crystal	space group	case	functional	remark	result	experimental value
HfPtS2Se2	P3m1, No. 156	+2% uniaxial strain parallel to [1-100]	LDA	-	calculated band gap 0.42 eV	-
Ge5Si9	C2	+0.8% biaxial strain in the (001) plane	PBE	-	mean electron effective mass 0.28 m_e	-
YSc2GaN4	R3m, No. 160	using the YSc2InN4 cell parameters	PBE	-	mean distance to the nearest neighbour 2.305 Å; mean distance from the Ga site to its 6 nearest neighbours 2.274 Å	-
ordered KCl0.5Br0.5	R-3m, No. 166	+1.5% uniaxial strain parallel to [11-20]	vdW-DF-cx	-	volume 33.9 Å³/atom	-
WTiMoS6	-	sheet, +0.5% uniaxial strain in its plane, at right angles to a shortest lattice vector	PW91	-	ionization energy 6.20 eV	-
Cd2PI	R3m, No. 160	+2% uniaxial strain parallel to [1-100]	PBE+D3(BJ)	doubtful: the gap is so narrow that the bands may be crossed or inverted	calculated smallest direct gap 0.051 eV	-
Sn2SeCTe5	P3m1, No. 156	-	r²SCAN	doubtful: it includes the strain energy of another functional's geometry	formation energy 0.43 eV/atom	-
YAlO3	R-3c, No. 167	-	revPBE	doubtful: it includes the strain energy of another functional's geometry	energy relative to the I4/mcm structure -20.23 meV/atom	-
In2PAs	Pm	-	PBEsol	-	mean distance from the In site to its 4 nearest neighbours 2.591 Å	-
YScAlInN4	Cm, No. 8	-	LDA	-	hole mass (harmonic mean over directions) 0.641 m_e	-
Mo2BC	I-4m2, No. 119	-	PBEsol	-	lattice constant a 3.100 Å; lattice constant c 16.42 Å; density 9.043 g/cm³; mean distance to the nearest neighbour 2.073 Å; shortest distance from Mo to its first shell of neighbours 2.282 Å; longest distance from Mo to its first shell of neighbours 2.446 Å	Mo2BC (Cmcm): density 8.74 g/cm³ (from unit cell)
ordered Hf0.5Zr0.5Se1.5Te0.5	P3m1, No. 156	biaxially strained by -1% in the (0001) plane	r²SCAN+D3(BJ)	-	lattice constant a 3.775 Å; lattice constant c 12.74 Å; density 6.698 g/cm³; mean distance to the nearest neighbour 2.703 Å; shortest distance from Se to its first shell of neighbours 2.642 Å; longest distance from Se to its first shell of neighbours 2.689 Å	-
CoNi3	Cmmm, No. 65	biaxially strained by -2% in the (001) plane	MACE-MPA-0 (machine-learned potential)	-	volume 10.7 Å³/atom	-
rutile VO2	-	-2.4% uniaxial strain parallel to [001]	PBE	-	mean transverse strain 0.720 %	-
MgZnTe2	P3m1	-	PET-OMat-S (machine-learned potential)	-	formation energy -0.66 eV/atom	-
ordered Si0.1875Ge0.8125	P3m1, No. 156	-	GFN1-xTB (tight binding)	-	volume 23.9 Å³/atom	-